Simulation summary

Task: estimate the hybrid DFT (HSE06) result for the (0001) surface of ilmenite-type NiMnO3 in R-3 (ending in Ni over 3 O, from the bulk band edges).
Answer: electron affinity (EA) 3.07 eV

Task: estimate the hybrid DFT (HSE06) result for a (121)-oriented surface of La3VO5(OH)3 in P21/m, #11 (outermost layer H (out of VO2H), subsurface O (out of O2H), OH (out of O2H), 4 O, VO2 (out of VO2H) and 3 La, from the bulk band edges).
Answer: electron affinity (EA) 1.32 eV

Task: estimate the hybrid DFT (HSE06) result for a (101)-oriented surface of ZnAl2GeN4 in I-42m, #121 (outermost layer a half layer of Zn, subsurface N, from the bulk band edges).
Answer: electron affinity (EA) 2.42 eV

Task: estimate the hybrid DFT (HSE06) result for a (100)-oriented surface of Ca3Ga2P4 in C2/c, #15 (outermost layer Ga, subsurface P, from the bulk band edges).
Answer: electron affinity (EA) 2.72 eV